Calculated properties

Crystal, System, Theory, Remark, 0 K thermochemical limit for the reaction [eV]
the gas-phase ion-pair formation e⁻ + Si(SiMe3)F2 → SiF2⁻ + SiMe3⁺ + e⁻, -, ωB97M-V//ωB97X-D3(BJ), not checked against measurements, 7.12
gas-phase ion-pair dissociation e⁻ + GaCl2 → GaCl⁺ + Cl⁻ + e⁻, -, B2GP-PLYP-D3(BJ)//ωB97X-D3(BJ), not checked against measurements, 8.34
gas-phase dissociative electron attachment e⁻ + RhCp(NMe3) → Rh(NMe3) + Cp⁻, -, r2SCAN-D4//ωB97X-D3(BJ), not checked against measurements, 1.86
the gas-phase dissociative ionization e⁻ + SiHCl2Br → SiHClBr⁺ + Cl + 2 e⁻, -, CCSD(T)//ωB97X-D3(BJ), not checked against measurements, 12.36
gas-phase DEA reaction NbO2Cl + e⁻ → NbOCl⁻ + O, -, CCSD(T)//ωB97X-D3(BJ), not checked against measurements; some of this molecule's thresholds have a large triples correction, 5.17
"e + AlCl3(AsH3) → AsH3 + AlCl3+ + 2e (dissociative ionization, gas phase)", -, PBE0-D3(BJ)//ωB97X-D3(BJ), not checked against measurements, 11.91
gas-phase dissociative ionization e⁻ + YMe3 → YMe2 + CH3⁺ + 2 e⁻, -, r2SCAN-D4//ωB97X-D3(BJ), not checked against measurements, 12.72
the gas-phase ion-pair formation e⁻ + EtCOMe → CH3C(O)CH2⁺ (rearranged) + CH3⁻ + e⁻, parent molecule: 2-butanone, B2GP-PLYP-D3(BJ)//ωB97X-D3(BJ), not checked against measurements, 10.23
Co(O2CH)⁺ + O2CH⁻ channel in the electron-impact ion-pair dissociation of gas-phase Co(O2CH)2, -, r2SCAN-D4//ωB97X-D3(BJ), not checked against measurements, 9.02
gas-phase dissociative electron attachment e⁻ + AlMe(NMe2)2 → AlMe(NMe2) + NMe2⁻, -, PBE0-D3(BJ)//ωB97X-D3(BJ), not checked against measurements, 3.29
gas-phase dissociative ionization e⁻ + CoCp(CO)(PH3) → CoCp(CO) + PH3⁺ + 2 e⁻, -, PBE0-D3(BJ)//ωB97X-D3(BJ), not checked against measurements; the double hybrid and the other functionals disagree, 10.55
"e + C2H5Br → CH3 + CH2Br+ + 2e (dissociative ionization, gas phase)", parent molecule: bromoethane, r2SCAN-D4//ωB97X-D3(BJ), -, 12.25
the gas-phase dissociative ionization e⁻ + InMe2Br → InMeBr⁺ + CH3 + 2 e⁻, -, ωB97M-V//ωB97X-D3(BJ), not checked against measurements, 9.50
gas-phase DEA reaction HfOCl + e⁻ → HfCl⁻ + O, -, B2GP-PLYP-D3(BJ)//ωB97X-D3(BJ), not checked against measurements, 7.30
gas-phase dissociative electron attachment e⁻ + SnMe3Et → SnMe2Et⁻ + CH3, -, B2GP-PLYP-D3(BJ)//ωB97X-D3(BJ), not checked against measurements, 1.34
gas-phase ion-pair dissociation e⁻ + ZrOI2 → ZrOI⁺ + I⁻ + e⁻, -, r2SCAN-D4//ωB97X-D3(BJ), not checked against measurements, 7.67
electron-impact dissociative attachment of ZrClBr gas forming ZrCl and Br⁻, -, ωB97M-V//ωB97X-D3(BJ), not checked against measurements; a ground state's spin is unsure, 1.39
gas-phase dissociative ionization e⁻ + AlMe2(OiPr) → AlMe2 + OiPr⁺ (rearranged) + 2 e⁻, -, ωB97M-V//ωB97X-D3(BJ), not checked against measurements, 10.70
gas-phase DEA reaction C2F6 + e⁻ → C2F5⁻ + F, parent molecule: hexafluoroethane, CCSD(T)//ωB97X-D3(BJ), not checked against measurements, 3.46
the gas-phase dissociative electron attachment e⁻ + ScCl3(PH3) → ScCl2(PH3) + Cl⁻, -, r2SCAN-D4//ωB97X-D3(BJ), not checked against measurements, 1.71
gas-phase DEA channel IrCl(CO) + e⁻ → IrCl⁻ + CO, -, r2SCAN-D4//ωB97X-D3(BJ), not checked against measurements; a ground state's spin is unsure, 1.00
the gas-phase dissociative ionization e⁻ + SiCl3(NMe2) → SiCl2(NMe2) + Cl⁺ + 2 e⁻, -, PBE0-D3(BJ)//ωB97X-D3(BJ), not checked against measurements, 17.58
gas-phase ion-pair formation e⁻ + B(O)Me → BO⁻ + CH3⁺ + e⁻, -, PBE0-D3(BJ)//ωB97X-D3(BJ), not checked against measurements, 12.45
gas-phase ion-pair formation e⁻ + MoO(OEt) → Mo(OEt)⁺ + O⁻ + e⁻, -, ωB97M-V//ωB97X-D3(BJ), not checked against measurements, 12.16